Simulation summary

monoclinic InGaZnO4 (space group P2/m), Hf dopant on an In site paired with Zn on the Ga site, ordered alloy phase
functional: PBE0
binding energy (positive if they attract) (Hf_In(+1) + Zn_Ga(0) → Hf_In–Zn_Ga(+1)): 0.12 eV
binding energy (positive if they attract) (Hf_In(+1) + Zn_Ga(-1) → Hf_In–Zn_Ga(0)): 0.36 eV

monoclinic K2NaTlO3(010) slab (space group P21/c), K termination above K and NaTlO
functional: r²SCAN
surface energy: 0.73 J/m²

zincblende ZnTe, interstitial P diffusion, +1 charge state
functional: RPA+ on r2SCAN's orbitals
remark: r2SCAN's gap at that k-point is only 0.24 eV in one structure, and the RPA is unsure at small gaps; this method missed its lab check
migration barrier (in all three dimensions): 0.82 eV

tetragonal WOF4 (space group I4), Cl dopant on an O site
functional: HSE06
remark: further charges may be stable
transition level above valence band (+1/0): 4.06 eV
transition level below conduction band (+1/0): 2.22 eV

orthorhombic Na2MgCl4(111) slab (space group Pbam), 2 Cl termination above Na, from the bulk band edges
functional: HSE06
electron affinity: 1.67 eV

orthorhombic K2GeAs2(130) slab (space group Ibam), K termination above As and As
functional: r2SCAN+rVV10
tensile surface stress averaged over directions: 0.2 N/m

C-type Y2O3, Ge dopant on an Y site paired with a Hf dopant on an Y site
functional: PBE0
binding energy (positive if they attract) (Ge_Y(+1) + Hf_Y(+1) → Ge_Y–Hf_Y(+2)): -0.08 eV
binding energy (positive if they attract) (Ge_Y(-1) + Hf_Y(+1) → Ge_Y–Hf_Y(0)): 0.59 eV

cubic ordered Mg0.75Zn0.25Te(210) slab (space group P-43m), Te termination above 2 Mg, from the bulk band edges
functional: HSE06
electron affinity: 3.49 eV

monoclinic ordered Sr0.2Ca0.8O (space group C2/m), La dopant on a Sr site, in the growth regime where the defect forms most readily
functional: r2SCAN with HSE06 band edges
remark: further charges may be stable
formation energy with Fermi level in mid gap: -1.36 eV

monoclinic In2GeSe4(110) slab (space group C2/m), half a layer of Ge termination above Se, from the bulk band edges
functional: r2SCAN+rVV10
ionization potential: 5.01 eV

Ga2Te3 (space group Cc), interstitial H
functional: HSE06
transition level above valence band (+1/-1): 0.79 eV
transition level below conduction band (+1/-1): 0.55 eV

orthorhombic ZrCuSn (space group Pnma), neutral Zr vacancy defect, μ_Zr at the Zr-rich limit
functional: r²SCAN
unrelaxed formation energy: 2.50 eV
change of net moment: 0.0 μB